compound; space group; system; functional; remark; result
Ti2Ru(010) surface; Cmcm; 19.8 Å thick layer; BEEF-vdW; -; average DOS within approximately ±0.2 eV of the Fermi level 1.021 states/eV per atom
Ag3Cu2; P4/nmm; -; r2SCAN meta-GGA; -; "lattice parameter along the a axis 2.867 Å; c-axis length 18.18 Å; density ρ 10.01 g/cm3; mean nearest-neighbour distance 2.670 Å; min. internuclear distance 2.461 Å"
Ag3Cu3Al; R3m; Pd atom occupying an Ag lattice site (site 3 of 3), substituted fraction x = 1/12; BEEF-vdW; -; average DOS within approximately ±0.4 eV of the Fermi level 0.280 states/eV per atom
Ta2W5MoN8; P1; neutral W-site vacancy (site 2 of 5), 32-atom supercell; DFT-LDA; -; average DOS within approximately ±0.4 eV of the Fermi level 0.367 states/eV per atom
RbSbO2(001) surface; C2/c; 7.0 Å thick layer; BEEF-vdW; doubtful: it includes the strain energy of another functional's geometry; surface energy γ 0.27 J m⁻²
TiCu3S4; I-42m; neutral S vacancy, 32-atom cell, from the pure elements; GGA-PBEsol; -; ΔEf 1.93 eV
HfTi2Al2; -; (100) film, about 7 Å thick (on the ordered crystal's own axes), with Mg for the outermost Al; DFT-LDA; doubtful; vacuum work function 3.89 eV
Sr3LaFe4O12; Im-3m; neutral interstitial N, relative to the pure elements, supercell of 40 atoms; GGA-PBEsol; -; ΔEf 5.59 eV
Ba2Sc2Au2Te3Se3; Pm; -; PET-MAD-S 1.6 (machine-learned potential); -; "polycrystalline shear wave velocity 1.824 km s⁻¹; Debye temperature from elastic wave velocities 196.7 K"
Sc2MoO6; P4_2/mnm; -; MACE-MPA-0 (machine-learned potential); -; incompressibility 182 GPa
MgAlB4; P6/mmm; -; r2SCAN meta-GGA; -; average DOS within approximately ±0.4 eV of the Fermi level 0.109 states/eV per atom
C40 TaGe2(0001) surface; -; 4.5 Å thick layer; r2SCAN meta-GGA; -; vacuum work function 4.31 eV
La3Rh2PtSn3; P-62m; (10-10) surface, 19.4 Å film; vdW-DF2; doubtful: it includes the strain energy of another functional's geometry; surface energy γ 0.81 J m⁻²
Ti2TaAl9; Fmmm; neutral Ti vacancy, 36-atom cell; HSE06 hybrid DFT; -; average DOS within approximately ±0.4 eV of the Fermi level 0.243 states/eV per atom
Si8CGe7; Pmm2; neutral Si vacancy (site 2 of 6), 32-atom cell; r2SCAN meta-GGA; -; "mean outward NN displacement Δr around the defect -0.208 Å; max. displacement of host atoms 0.526 Å"
TiTa2NbMo4; R-3m; (11-20) surface, 6.8 Å film; HSE12; -; vacuum work function 4.79 eV